DFT results

| Compound | System | Method | Zinc-67 nuclear quadrupole coupling constant (NQCC) [MHz] | Site spin magnetisation (Voronoi-cell integration) [electrons] |
|---|---|---|---|---|
| zincite (ZnO) | oxygen–zinc divacancy, charge +1, spin 1/2, about C1 symmetry, nucleus: Zn with 4 O at 1.93 to 2.00 Å, 2.0 Å from the atom with the most spin, the higher in isotropic coupling's size of 2 such | PBEsol on HSE06 geometries | 7.08 | 0.017 |